Calculated properties

According to r²SCAN+D4, AuGe<sub>16</sub>F<sub>31</sub> (P1) has a K<sub>0</sub> of 16 GPa.
According to r²SCAN+U, WMgLaNaO<sub>6</sub> (P2<sub>1</sub>) has a K<sub>0</sub> of 136 GPa.